{"formula": "Co3Ag2Al", "sg": "No. 12", "xc": "PBEsol", "longitudinal speed of sound in a polycrystal [km/s]": 5.070, "transverse speed of sound in a polycrystal [km/s]": 2.461, "elastic Debye temperature [K]": 348.7}